First-principles data

## a-SiO2 with a surface OH coverage of 4.1 per nm², methoxo(methyl)bis(methylcyclopentadienyl)hafnium adsorbed on a full inhibitor layer of butylphosphonic acid (bound by BuPO3H2 + OH* → PC4H10O3* + H2O; 3.4 per nm²), 1.45 nm² surface unit cell
r2SCAN+rVV10 results
remark: not checked against measurements; one patch of a glass that a learned potential made; the slab has a lower form
E_ads of the molecule (negative = bound): -1.01 eV

## bare (0001) face of ruthenium, tricarbonyl(trimethylenemethane)ruthenium adsorbed on a full inhibitor layer of bis(dimethylamino)dimethylsilane (bound by SiMe2(NMe2)2 → SiC6H17N2* + ½ H2; 1.9 per nm²), 1.57 nm² surface unit cell
r2SCAN+rVV10 results
remark: not checked against measurements
E_ads of the molecule (negative = bound): -0.51 eV

## β-Si3N4(0001) with 6.0 Si-H/nm² and 6.0 NH/nm², Mo(CO)6 adsorbed, 1.50 nm² surface unit cell
r2SCAN+rVV10 results
remark: not checked against measurements
E_ads of the molecule (negative = bound): -0.47 eV

## bare (110) face of tungsten, MoCl5 adsorbed on a full inhibitor layer of butanoic acid (bound by nPrCOOH → C4H7O* + O* + ½ H2; 4.0 per nm²), less one molecule per cell,, 1.48 nm² surface unit cell
optB88-vdW//r2SCAN+rVV10 results
remark: not checked against measurements
E_ads of the molecule (negative = bound): -2.84 eV

## a-Al2O3 with a surface OH coverage of 7.2 per nm², H2 adsorbed on a full inhibitor layer of chlorotrimethylsilane (bound by SiMe3Cl + H* → SiC3H9* + HCl; 2.7 per nm²), 1.11 nm² surface unit cell
HSE06-D3(BJ)//r2SCAN+rVV10 results
remark: r2SCAN+rVV10 missed its lab check on layers' densities and losses; one patch of a glass that a learned potential made; the slab has a lower form
E_ads of the molecule (negative = bound): -0.08 eV